Calculated properties

compound & symmetry & case & method & remark & result \\
\hline
Ti2Mo2CN3 & P3m1 & - & PBE & doubtful & density of states within about 0.4 eV of the Fermi level 0.545 states/eV per atom; spin polarisation near the Fermi level -10.93 %; largest spin moment on one atom 0.338 μB \\
SrZn2N2 & P-3m1 & - & PET-OMat-S (machine-learned potential) & - & formation energy -0.32 eV/atom \\
MgCdZn2O4 & P-4m2 & 1 + 1 superlattice & PBEsol & - & calculated band gap 0.69 eV \\
SiGeC6 & P-4m2 & 1 + 1 superlattice & GFN1-xTB (tight binding) & - & elastic constant C33 614.2 GPa; elastic constant C44 250.8 GPa; Poisson's ratio (Hill average) 0.219; Vickers hardness (empirical estimate) 31.62 GPa; longitudinal speed of sound in a polycrystal 11.69 km/s; transverse speed of sound in a polycrystal 7.011 km/s \\